First-principles data

- Cs2ClBr (space group P4mm), -1.5% biaxial strain in the (001) plane: PET-OMAD-S (machine-learned potential) volume per atom 35.0 A^3/atom
- AlGaN2 (space group P3m1): hybrid DFT (HSE06) calculated VBM–CBM gap 4.01 eV